Simulation summary

crystal & case & functional & remark & ⁷⁵As nuclear quadrupole coupling constant [MHz] & Voronoi spin population of the atom [electrons] \\
\hline
AsGa & complex formed by an O-on-As substitution and a S-on-As substitution, charge +1, spin 1/2, about Cs symmetry, nucleus: As with 4 Ga at 2.43 to 2.46 Å, 6.19 Å from the atom with the most spin & r²SCAN on HSE06 geometries & this charge is never the stable one & 19.8 & 0.013 \\